First-principles data

crystal, space group, theory, result
SrSc2Ir9, R-3m, DFT (r2SCAN), imaginary part of the interband dielectric function at 3 eV 17; imaginary part of the interband dielectric function at 5 eV 6.9
Zn₆Pd₅Ni, Cmmm, DFT (r2SCAN), imaginary part of the interband dielectric function at 0.5 eV 16; imaginary part of the interband dielectric function at 0.75 eV 14; imaginary part of the interband dielectric function at 1 eV 15; imaginary part of the interband dielectric function at 1.25 eV 14; imaginary part of the interband dielectric function at 1.5 eV 13; imaginary part of the interband dielectric function at 2 eV 11
AuSb2, P-3m1, r2SCAN+rVV10, imaginary part of the interband dielectric function at 3 eV 5.5; imaginary part of the interband dielectric function at 5 eV 2.3
Bi₂RhZr₃Hf₃, P-62m, DFT (r2SCAN), imaginary part of the interband dielectric function at 0.5 eV 42; imaginary part of the interband dielectric function at 0.75 eV 32; imaginary part of the interband dielectric function at 1 eV 28; imaginary part of the interband dielectric function at 1.25 eV 29; imaginary part of the interband dielectric function at 1.5 eV 29; imaginary part of the interband dielectric function at 2 eV 21